DFT results

Crystal  Method  Result
Au (001) on fluorite-structured CaF2 (111)  r2SCAN+rVV10  interface spacing 2.65 Å
RuAl deposited on ZnO (0001)  DFT-r2SCAN  specific interface energy γi 0.46 J m⁻²